First-principles data

RPBE-D3//r2SCAN+rVV10 gives Sn(tBu)(NMe2)3 adsorbed on hydroxylated α-Al2O3(0001), with 15.3 bridging OH per nm² (coverage 0.73 per nm², intact) (remark: not checked against measurements) an adsorbate binding energy Eb (more negative = stronger binding) of -1.13 eV.
RPBE-D3//r2SCAN+rVV10 gives HfCp(NMe2)3 adsorbed on amorphous SiO2 with 4.1 OH per nm² (coverage 0.69 per nm², intact) (remark: the same calculation in r2SCAN+rVV10 missed its lab check; one small patch, and a learned potential made the glass; the surface is metastable, as it has a lower form; at best metastable, as a reacted form is lower in r2SCAN+rVV10) an adsorbate binding energy Eb (more negative = stronger binding) of -1.27 eV.
rev-vdW-DF2//r2SCAN+rVV10 predicts that atomic H adsorbed on Si(111), with one CH3 on each top Si atom (coverage 0.87 per nm²) (remark: not checked against measurements; the gap nearly closes, so it's sensitive to the cell and method; at best metastable, as a reacted form is lower in r2SCAN+rVV10; a bond of the surface opens) has an adsorbate binding energy Eb (more negative = stronger binding) of -0.58 eV and a ΔE_ads relative to ½ H2(g) of 1.84 eV.
rev-vdW-DF2//r2SCAN+rVV10 gives CF/fluorinated m-HfO2(-111) (18.3 F nm⁻²) (molecular adsorption, coverage 0.76 nm⁻²) (remark: not checked against measurements; the surface is metastable, as it has a lower form; at best metastable, as a reacted form is lower in r2SCAN+rVV10; a bond of the surface opens) an adsorbate binding energy Eb (more negative = stronger binding) of -1.13 eV.
HSE06-D3//r2SCAN+rVV10 predicts that SiH(NMe2)3 adsorbed on Ge(100)-(2×1), with one H on each dimer atom (molecular adsorption, coverage 0.78 nm⁻²) (remark: not checked against measurements) has an adsorbate binding energy Eb (more negative = stronger binding) of -0.77 eV.
r2SCAN+rVV10//rev-vdW-DF2 gives H2O on the (110) surface of molybdenum precovered with 15.2 oxygen atoms per nm² (supercell area of 1.12 nm²) (remark: the same calculation in rev-vdW-DF2 missed its lab check on clean surfaces; the surface itself rearranges) an adsorption energy ΔE_ads (exothermic negative) of -1.05 eV and a ΔΔE_ads vs. clean surface (positive = weaker binding) of -0.26 eV.
rev-vdW-DF2 gives RuCp2 adsorbed on Ru(10-15) precovered with 1.8 (Cp) per nm² (supercell area of 1.69 nm²) (remark: this method missed its lab check on clean surfaces) an adsorption energy ΔE_ads (exothermic negative) of -2.10 eV.